## hexagonal HfZrPd4In2 in P-6m2, neutral native Zr interstitial (Zr_{i}), 32-atom host supercell
vdW-DF3-opt1 results
density of states within about 0.4 eV of the Fermi level: 0.579 states/eV per atom

## Zr4Ta4Rh in I4/mmm
PBEsol results
volume: 19 Å³/atom

## tetragonal Ba2Pb2Ta3NbO12 in I4mm
MACE-MPA-0 (machine-learned potential) results
energy of formation: -2.6 eV/atom

## orthorhombic Hf4Zr2FeAs2 in Amm2
r2SCAN results
density of states within about 0.4 eV of the Fermi level: 0.771 states/eV per atom
shear modulus (Hill average): 76.92 GPa
Young's modulus (Hill average): 194.9 GPa
energy of mixing from Zr6FeAs2 and Hf6FeAs2 in the P-62m structure: 30.05 meV/atom
Poisson's ratio (Hill average): 0.267
longitudinal speed of sound in a polycrystal: 4.736 km/s

## hexagonal Pt2B in P63/mmc, Pd-for-Pt substitution (PdPt), 1 out of 16
SCAN+rVV10 results
remark: doubtful: it includes the strain energy of another functional's geometry
substitution energy: -0.1 eV

## rhombohedral MgPd3In3 in R-3m, Pb-for-In substitution (PbIn), 1 out of 12
r²SCAN+SOC results
density of states within about 0.4 eV of the Fermi level: 0.391 states/eV per atom

## CaZn2GaAl in I-4m2, Mg substituting for Zn, 1 in 10
PBEsol results
density of states within about 0.4 eV of the Fermi level: 0.349 states/eV per atom

## hexagonal TiVInC in P63mc, (11-20) surface, 7.6 Å thick
HSE06 results
density of states within about 0.2 eV of the Fermi level: 0.392 states/eV per atom

## trigonal LiLuTe2 in P-3m1, (11-20) surface, 6.3 Å thick
r²SCAN+D3(BJ)-ATM results
surface energy: 0.8 J/m2

## monoclinic TiVPtSe6 in Cm, sheet, 1-layer slab
r²SCAN+D3(BJ) results
cleavage energy: 0.4 J/m2

## Y2RuCo in Fm-3m, (110) surface, 14.1 Å film
HSE06 results
remark: doubtful: it includes the strain energy of another functional's geometry
surface energy: 1.7 J/m2

## monoclinic ordered Sc0.75Ga0.25N in C2/m
SCAN+rVV10 results
calculated widest gap near the Fermi level: 0.955 eV
calculated gap between filled and empty levels: 0.955 eV

## triclinic PdSe6I2 in P-1, sheet, 1-layer slab
rVV10 results
remark: doubtful: it relaxed to a cell whose proportions differ from the given one's by over 8%
mean electron mass: 0.77 m_e

## monoclinic SrMg3SnN4 in Cm, (010) surface, 3.4 Å thick
WC results
calculated band gap: 0.7 eV

## orthorhombic Zr2Ta2MoC5 in Imm2, (010) surface, 6.8 Å thick
HSE06 results
density of states within about 0.2 eV of the Fermi level: 0.240 states/eV per atom

## orthorhombic V5Ge in Cmmm, (100) surface, 10.3 Å thick
r2SCAN results
mean distance to the nearest neighbour: 2.522 Å
distance between the film's outermost nuclei: 8.248 Å
shortest distance between two atoms: 2.487 Å